Simulation summary

a 4-atom Ru cluster on Rh(111), lowest form found, unreacted with the surface
functional: r²SCAN+rVV10
remark: this method missed its lab check; the slab's magnetism may be an artefact
energy gain per atom on clustering of isolated adatoms (positive if clustering is favourable): 0.70 eV
ΔE for detaching one adatom to infinite separation on the surface: 1.25 eV
ΔE per atom relative to bulk metal: 1.38 eV
E_bind per atom, free-atom reference (positive = stable): 5.29 eV
E_frag (2 + 2 atoms, fragments adsorbed): 1.74 eV

low quartz (SiO2), B-for-Si substitution, charge +1, spin 1, about C2 symmetry, nucleus: Si with 4 O at 1.59 to 1.69 Å, 1.69 Å from the atom with the most spin, mean of 2 alike
functional: DD-PBE0 on HSE06 geometries
remark: a lower, rearranged state exists; HSE06, which gave the structure, may spread the hole too far; the isotropic part lacks core polarization
isotropic hyperfine constant a(²⁹Si): 12.4 MHz
²⁹Si anisotropic hyperfine parameter b (with A∥ = a + 2b): -0.41 MHz

(001)-oriented SrRuO3/P4mm-PbTiO3/SrRuO3 heterostructure with RuO2-terminated electrodes under short-circuit boundary conditions, single-domain PbO-terminated slab at -1% biaxial misfit strain, 17 cation layers thick, cubic perovskite SrRuO3 constrained to the slab's in-plane lattice, abrupt contacts
functional: TASK on r²SCAN+rVV10 geometries
remark: the same calculation in HSE06 missed its lab check; sensitive to spin; carriers spilled into the film in r2SCAN+rVV10, so barriers and fields reflect a pinned band edge, not the interface
φ_Bn at the interface where P points from the electrode into the film: 1.72 eV
electron barrier height for polarization directed toward the interface: -0.03 eV
E_F − E_V at the interface that the polarisation points away from: 0.80 eV
depth of the valence-band maximum below the electrode Fermi level (P toward the interface): 2.54 eV

bare Co(0001), ordered monolayer of the phosphonic acid C8H19O3P (R-PO(OH)2 → RPO3* + H2, R = octyl), 3.81 molecules per nm², 1 per cell
functional: BEEF-vdW on rev-vdW-DF2 geometries
remark: not checked against measurements; uncertain by about 0.2 μB
coating-induced spin moment change of the ferromagnetic slab: 0.2 μB per molecule

a-InGaZnO (In:Ga:Zn = 10:1:1), O atom (bonded to 3 In; to 4 In without the defect; 3.93 Å from the defect) at an O vacancy (charge +2; the missing O was bonded to 2 In and 1 Ga; nearest metals In at 2.0 Å, In at 2.2 Å, Ga at 2.3 Å, In at 3.6 Å and Zn at 3.8 Å)
functional: HSE06 on r²SCAN geometries
remark: such values missed their lab check; a learned potential made the glass; includes a lasting rearrangement of the glass
¹⁷O C_Q: 4.00 MHz

Y-doped monoclinic Hf0.5Zr0.5O2 (P21/c) with Y on 6.25% of cation sites and charge-compensating vacancies on 1.56% of O sites, in-plane lattice fixed to the polar phase's (001) plane at -1% biaxial strain, most stable orientation of this phase, one Hf15Zr15Y2O63 special quasirandom structure
functional: DFT-LDA
remark: not checked against measurements
minimum pseudocubic lattice parameter: 4.962 Å
median of the three pseudocubic lattice parameters: 5.155 Å
longest pseudocubic lattice constant: 5.295 Å

H-covered Si(001)-2×1, with one Ge atom just under the site, reaction H* + H* → H2(g) (recombinative desorption) at neighbouring atoms of two dimers in one row (Si-H and Si-H), 2.36 nm² cell
functional: transition-state theory on rev-vdW-DF2//r²SCAN+rVV10
remark: r2SCAN+rVV10 missed its lab check on barriers
common logarithm of the reaction rate constant over the barrier (s⁻¹) at T = 400 °C: -1.1
common logarithm of the reaction rate constant over the barrier (s⁻¹) at T = 600 °C: 2.4
common logarithm of the reaction rate constant over the barrier (s⁻¹) at T = 800 °C: 4.6
common logarithm of the reaction rate constant over the barrier (s⁻¹) at T = 1000 °C: 6.2

clean (100) surface of TiN, reaction Ru(EtCp)2 → C14H17Ru* + H* (by C-H scission, on the surface's metal atoms; Ru(EtCp)2 = bis(ethylcyclopentadienyl)ruthenium) at a full inhibitor layer of hexamethyldisilazane (bound by SiMe3(NHSiMe3) → Si2C6H18N* + ½ H2; 1.7 per nm²), 1.78 nm² slab cell, gas phase at 10 Pa
functional: transition-state theory on r²SCAN+rVV10
remark: not checked against measurements; assumes that the H is carried off; its electronic state is in doubt; with estimated vibrations
log10(r_net / s⁻¹) per site at 150 °C, competing reactions neglected: -15.6
log10(r_net / s⁻¹) per site at 250 °C, competing reactions neglected: -12.8
log10(r_net / s⁻¹) per site at 350 °C, competing reactions neglected: -10.8

GaN, Re-for-Ga substitution, spin-polarized, total moment 1 μB at charge state +1 and 0 μB at charge state 0
functional: DFT (r2SCAN)
remark: one charge would lose its carrier to a band; this method missed its lab check
(0/+) level relative to the valence band maximum: 2.38 eV
donor ionization energy (0/+): -0.02 eV

gas-phase dissociative ionization e⁻ + BiMe3 → BiMe2 + CH3⁺ + 2 e⁻
functional: PBE0-D3(BJ)//ωB97X-D3(BJ)
remark: not checked against measurements
thermodynamic energy threshold E_thr at 0 K: 12.14 eV

H at the asymmetric 52.2° grain boundary (3 -4 0)/(2 -11 10) (Σ75) in fcc Cu, lowest arrangement found, 4.17 solute atoms per nm²
functional: RPBE
remark: not checked against measurements; the solute changed the boundary's structure; may depend on the cell's size
average segregation energy per solute atom (reference: most stable site in bulk Cu, negative if bound): -0.24 eV

bond-breaking step that turns adsorbed CH3CCHC(CH2)O into adsorbed CH3CCHCCH2 plus oxygen adatom on Ni/Si-terminated NiSi(111)
functional: harmonic transition-state theory on r²SCAN+rVV10//rev-vdW-DF2
remark: the same calculation in rev-vdW-DF2 missed its lab check on barriers
log10 of the forward rate constant in s⁻¹ at 200 °C: 1.4
log10 of the forward rate constant in s⁻¹ at 300 °C: 3.5
log10 of the forward rate constant in s⁻¹ at 400 °C: 5.1
log10 k_b (s⁻¹ per site, unit coverages) at 300 °C: -9.7

gas-phase negative ion formation via e⁻ + GeClBr2 → GeClBr⁻ + Br
functional: CCSD(T)//ωB97X-D3(BJ)
remark: not checked against measurements
thermodynamic energy threshold E_thr at 0 K: -0.17 eV

gas-phase ligand exchange Ir(acac)(cod) + Si2H6 → IrH(cod) + CH3C(O)CHC(CH3)OSiH2SiH3, acac: acetylacetonate, cod: 1,5-cyclooctadiene
functional: transition-state theory with Eckart tunneling on r²SCAN-D4//ωB97X-D3(BJ)
remark: not checked against measurements
log₁₀[k_∞(100 °C)/(cm³ molec⁻¹ s⁻¹)]: -31.3
log₁₀[k_∞(200 °C)/(cm³ molec⁻¹ s⁻¹)]: -26.2
log₁₀[k_∞(300 °C)/(cm³ molec⁻¹ s⁻¹)]: -23.0
log₁₀[k_∞(400 °C)/(cm³ molec⁻¹ s⁻¹)]: -21.5

gaseous ReI, name: rhenium monoiodide
functional: CCSD(T)//ωB97X-D3(BJ)
remark: not checked against measurements; a ground state's spin is unsure
first vertical ionization energy: 7.61 eV
ionization energy (adiabatic): 7.52 eV
adiabatic electron affinity: 1.97 eV

rutile GeO2 (space group P4_2/mnm), Sb-for-Ge substitution, dopant-favourable growth limit, (Δμ_Sb, Δμ_Ge) = (-0.57, -1.53) eV with respect to the elements
functional: r²SCAN with HSE06 band edges + a hydrogenic model with r²SCAN's band mass
remark: not checked against measurements
formation energy in the 0 charge state with the Fermi level at the valence band maximum: 1.78 eV